EtCpH adsorbed on Al/Ir-terminated IrAl(110), EtCpH: 1-ethylcyclopentadiene by rev-vdW-DF2 (remark: this method missed its lab check on binding energies) → harmonic free energy of adsorption at 10 Pa and 200 °C -0.60 eV, harmonic free energy of adsorption at 10 Pa and 300 °C -0.30 eV, harmonic free energy of adsorption at 10 Pa and 400 °C 0.00 eV
atomic I on the mixed Al/Ni-terminated NiAl(110) surface by rev-vdW-DF2 (remark: this method missed its lab check on binding energies) → harmonic free energy of adsorption at 10 Pa and 200 °C -1.75 eV, harmonic free energy of adsorption at 10 Pa and 300 °C -1.55 eV, harmonic free energy of adsorption at 10 Pa and 400 °C -1.35 eV
ScCp2Cl adsorbed on Sc/Si-terminated ScSi(010) (axes c < a < b) by r²SCAN+rVV10//rev-vdW-DF2 (remark: the same calculation in rev-vdW-DF2 missed its lab check on binding energies) → harmonic free energy of adsorption at 10 Pa and 200 °C -1.15 eV, harmonic free energy of adsorption at 10 Pa and 300 °C -0.86 eV, harmonic free energy of adsorption at 10 Pa and 400 °C -0.57 eV
C2H6 adsorbed on Mo/Si-terminated tetragonal MoSi2(110) by r²SCAN+rVV10//rev-vdW-DF2 (remark: the same calculation in rev-vdW-DF2 missed its lab check on binding energies) → harmonic free energy of adsorption at 10 Pa and 200 °C 0.62 eV, harmonic free energy of adsorption at 10 Pa and 300 °C 0.82 eV, harmonic free energy of adsorption at 10 Pa and 400 °C 1.02 eV
adsorbed C2H6 on Ir(211) by r²SCAN+rVV10//rev-vdW-DF2 (remark: the same calculation in rev-vdW-DF2 missed its lab check on binding energies) → harmonic free energy of adsorption at 10 Pa and 200 °C 0.43 eV, harmonic free energy of adsorption at 10 Pa and 300 °C 0.64 eV, harmonic free energy of adsorption at 10 Pa and 400 °C 0.84 eV
adsorbed AlH2(N(CH3)2) on Al3Sc(111) with Al/Sc termination by optB88-vdW//rev-vdW-DF2 (remark: the same calculation in rev-vdW-DF2 missed its lab check on binding energies) → harmonic free energy of adsorption at 10 Pa and 200 °C -0.68 eV, harmonic free energy of adsorption at 10 Pa and 300 °C -0.40 eV, harmonic free energy of adsorption at 10 Pa and 400 °C -0.13 eV
adsorbed CH4 on Ni(111) by r²SCAN+rVV10//rev-vdW-DF2 (remark: the same calculation in rev-vdW-DF2 missed its lab check on binding energies) → harmonic free energy of adsorption at 10 Pa and 200 °C 0.64 eV, harmonic free energy of adsorption at 10 Pa and 300 °C 0.79 eV, harmonic free energy of adsorption at 10 Pa and 400 °C 0.94 eV
BH2N(C(CH3)(NCH3))(CH3) adsorbate on the Ru(10-15) slab by rev-vdW-DF2 (remark: this method missed its lab check on binding energies) → harmonic free energy of adsorption at 10 Pa and 200 °C -2.13 eV, harmonic free energy of adsorption at 10 Pa and 300 °C -1.80 eV, harmonic free energy of adsorption at 10 Pa and 400 °C -1.47 eV
cyclo-[CH2CH2CH2CH2CH2] on Si-terminated Mo3Si(110) by optB88-vdW//rev-vdW-DF2 (remark: the same calculation in rev-vdW-DF2 missed its lab check on binding energies) → harmonic free energy of adsorption at 10 Pa and 200 °C 0.60 eV, harmonic free energy of adsorption at 10 Pa and 300 °C 0.83 eV, harmonic free energy of adsorption at 10 Pa and 400 °C 1.06 eV
PhEt adsorbed on Mo(321), PhEt: ethylbenzene by RPBE//rev-vdW-DF2 (remark: the same calculation in rev-vdW-DF2 missed its lab check on binding energies) → harmonic free energy of adsorption at 10 Pa and 200 °C 0.48 eV, harmonic free energy of adsorption at 10 Pa and 300 °C 0.78 eV, harmonic free energy of adsorption at 10 Pa and 400 °C 1.06 eV
SiH2I2 adsorbed on Si-terminated NbSi2(10-12) by r²SCAN+rVV10//rev-vdW-DF2 (remark: the same calculation in rev-vdW-DF2 missed its lab check on binding energies; an adsorbate has partly split; some starts fell apart, so it may be short-lived) → harmonic free energy of adsorption at 10 Pa and 200 °C -0.31 eV, harmonic free energy of adsorption at 10 Pa and 300 °C -0.05 eV, harmonic free energy of adsorption at 10 Pa and 400 °C 0.20 eV
Ru(CO)5 adsorbed on Ru/Si-terminated CsCl-type RuSi(110) by rev-vdW-DF2 (remark: this method missed its lab check on binding energies) → harmonic free energy of adsorption at 10 Pa and 200 °C -0.62 eV, harmonic free energy of adsorption at 10 Pa and 300 °C -0.33 eV, harmonic free energy of adsorption at 10 Pa and 400 °C -0.05 eV
SiO on the Co/Si-terminated (100) surface of CoSi by r²SCAN+rVV10//rev-vdW-DF2 (remark: the same calculation in rev-vdW-DF2 missed its lab check on binding energies; the slab's lower magnetic state isn't used) → harmonic free energy of adsorption at 10 Pa and 200 °C -1.80 eV, harmonic free energy of adsorption at 10 Pa and 300 °C -1.55 eV, harmonic free energy of adsorption at 10 Pa and 400 °C -1.31 eV
SiCl2 adsorbed on the Si-terminated CoSi2(111) surface by optB88-vdW//rev-vdW-DF2 (remark: the same calculation in rev-vdW-DF2 missed its lab check on binding energies) → harmonic free energy of adsorption at 10 Pa and 200 °C -0.87 eV, harmonic free energy of adsorption at 10 Pa and 300 °C -0.61 eV, harmonic free energy of adsorption at 10 Pa and 400 °C -0.36 eV
CH3CCC(CH3)O adsorbed on the Al-terminated RuAl(100) surface by rev-vdW-DF2 (remark: this method missed its lab check on binding energies) → harmonic free energy of adsorption at 10 Pa and 200 °C -1.46 eV, harmonic free energy of adsorption at 10 Pa and 300 °C -1.15 eV, harmonic free energy of adsorption at 10 Pa and 400 °C -0.85 eV
SiH4 on Si-terminated C54-TiSi2(111) by r²SCAN+rVV10//rev-vdW-DF2 (remark: the same calculation in rev-vdW-DF2 missed its lab check on binding energies; a pose with a barely broken bond is lower; some starts fell apart, so it may be short-lived) → harmonic free energy of adsorption at 10 Pa and 200 °C 0.72 eV, harmonic free energy of adsorption at 10 Pa and 300 °C 0.89 eV, harmonic free energy of adsorption at 10 Pa and 400 °C 1.06 eV
SiBrCl3 adsorbed on the Si-terminated TaSi2(10-12) surface by optB88-vdW//rev-vdW-DF2 (remark: the same calculation in rev-vdW-DF2 missed its lab check on binding energies) → harmonic free energy of adsorption at 10 Pa and 200 °C 0.70 eV, harmonic free energy of adsorption at 10 Pa and 300 °C 0.95 eV, harmonic free energy of adsorption at 10 Pa and 400 °C 1.19 eV
RhH(PF3)4 adsorbed on Al/Rh-terminated RhAl(110) by rev-vdW-DF2 (remark: this method missed its lab check on binding energies) → harmonic free energy of adsorption at 10 Pa and 200 °C 0.80 eV, harmonic free energy of adsorption at 10 Pa and 300 °C 1.08 eV, harmonic free energy of adsorption at 10 Pa and 400 °C 1.35 eV
AlHI2 on the Al/Co-terminated (110) surface of CoAl by r²SCAN+rVV10//rev-vdW-DF2 (remark: the same calculation in rev-vdW-DF2 missed its lab check on binding energies; an adsorbate has partly split; some starts fell apart, so it may be short-lived; the slab's lower magnetic state isn't used) → harmonic free energy of adsorption at 10 Pa and 200 °C -2.48 eV, harmonic free energy of adsorption at 10 Pa and 300 °C -2.21 eV, harmonic free energy of adsorption at 10 Pa and 400 °C -1.94 eV
H2 adsorbed on the NiSi (010) facet terminated by nickel and silicon (b axis shortest, c axis longest) by r²SCAN+rVV10//rev-vdW-DF2 (remark: the same calculation in rev-vdW-DF2 missed its lab check on binding energies) → harmonic free energy of adsorption at 10 Pa and 200 °C 0.79 eV, harmonic free energy of adsorption at 10 Pa and 300 °C 0.98 eV, harmonic free energy of adsorption at 10 Pa and 400 °C 1.18 eV
Al(C2H5)I2 adsorbed on the Al-terminated Al3Ta(110) surface by optB88-vdW//rev-vdW-DF2 (remark: the same calculation in rev-vdW-DF2 missed its lab check on binding energies) → harmonic free energy of adsorption at 10 Pa and 200 °C -0.80 eV, harmonic free energy of adsorption at 10 Pa and 300 °C -0.51 eV, harmonic free energy of adsorption at 10 Pa and 400 °C -0.23 eV
adsorbed CH3NC(CH3)NCO on Cu(111) by rev-vdW-DF2 (remark: this method missed its lab check on binding energies) → harmonic free energy of adsorption at 10 Pa and 200 °C 0.18 eV, harmonic free energy of adsorption at 10 Pa and 300 °C 0.47 eV, harmonic free energy of adsorption at 10 Pa and 400 °C 0.75 eV
Al(N(CH3)2)3 adsorbed on Al-terminated γ-TiAl(110) by rev-vdW-DF2 (remark: this method missed its lab check on binding energies) → harmonic free energy of adsorption at 10 Pa and 200 °C -1.14 eV, harmonic free energy of adsorption at 10 Pa and 300 °C -0.82 eV, harmonic free energy of adsorption at 10 Pa and 400 °C -0.51 eV
adsorbed CF2O on Rh(111) by r²SCAN+rVV10//rev-vdW-DF2 (remark: the same calculation in rev-vdW-DF2 missed its lab check on binding energies; the slab's lower magnetic state isn't used) → harmonic free energy of adsorption at 10 Pa and 200 °C 0.39 eV, harmonic free energy of adsorption at 10 Pa and 300 °C 0.65 eV, harmonic free energy of adsorption at 10 Pa and 400 °C 0.91 eV
cyclo[CH(CH3)CH2CH2CH2CH2] adsorbed on Si-terminated ZrSi2(021) (axes c < a < b) by optB88-vdW//rev-vdW-DF2 (remark: the same calculation in rev-vdW-DF2 missed its lab check on binding energies) → harmonic free energy of adsorption at 10 Pa and 200 °C 0.61 eV, harmonic free energy of adsorption at 10 Pa and 300 °C 0.86 eV, harmonic free energy of adsorption at 10 Pa and 400 °C 1.10 eV
Al[CH3CH(CH2)CH3]2I adsorbate on the Al-terminated Al3Ti(110) slab by rev-vdW-DF2 (remark: this method missed its lab check on binding energies; some starts fell apart, so it may be short-lived) → harmonic free energy of adsorption at 10 Pa and 200 °C 0.01 eV, harmonic free energy of adsorption at 10 Pa and 300 °C 0.31 eV, harmonic free energy of adsorption at 10 Pa and 400 °C 0.61 eV
surface ring cyclo[C(CH2CH3)CH2CH2CH2CH] on Si-terminated IrSi(011) (in the setting with b < a < c) by rev-vdW-DF2 (remark: this method missed its lab check on binding energies) → harmonic free energy of adsorption at 10 Pa and 200 °C 0.19 eV, harmonic free energy of adsorption at 10 Pa and 300 °C 0.48 eV, harmonic free energy of adsorption at 10 Pa and 400 °C 0.77 eV
HCN adsorbed on Si-terminated TiSi(210) (axes b < c < a) by optB88-vdW//rev-vdW-DF2 (remark: the same calculation in rev-vdW-DF2 missed its lab check on binding energies) → harmonic free energy of adsorption at 10 Pa and 200 °C -0.47 eV, harmonic free energy of adsorption at 10 Pa and 300 °C -0.21 eV, harmonic free energy of adsorption at 10 Pa and 400 °C 0.05 eV
SiCl2 adsorbed on Si-terminated PtSi(011) (axes b < a < c) by RPBE//rev-vdW-DF2 (remark: the same calculation in rev-vdW-DF2 missed its lab check on binding energies) → harmonic free energy of adsorption at 10 Pa and 200 °C -0.07 eV, harmonic free energy of adsorption at 10 Pa and 300 °C 0.19 eV, harmonic free energy of adsorption at 10 Pa and 400 °C 0.45 eV
HI adsorbed on Al-terminated θ-CuAl2(001) by rev-vdW-DF2 (remark: this method missed its lab check on binding energies; some starts fell apart, so it may be short-lived) → harmonic free energy of adsorption at 10 Pa and 200 °C 0.71 eV, harmonic free energy of adsorption at 10 Pa and 300 °C 0.92 eV, harmonic free energy of adsorption at 10 Pa and 400 °C 1.13 eV
WCl4 adsorbed on W(110) by rev-vdW-DF2 (remark: this method missed its lab check on binding energies) → harmonic free energy of adsorption at 10 Pa and 200 °C -3.96 eV, harmonic free energy of adsorption at 10 Pa and 300 °C -3.67 eV, harmonic free energy of adsorption at 10 Pa and 400 °C -3.37 eV
O2 adsorbed on the Si-terminated Mo5Si3(110) surface by r²SCAN+rVV10//rev-vdW-DF2 (remark: the same calculation in rev-vdW-DF2 missed its lab check on binding energies; some starts fell apart, so it may be short-lived) → harmonic free energy of adsorption at 10 Pa and 200 °C -1.55 eV, harmonic free energy of adsorption at 10 Pa and 300 °C -1.31 eV, harmonic free energy of adsorption at 10 Pa and 400 °C -1.06 eV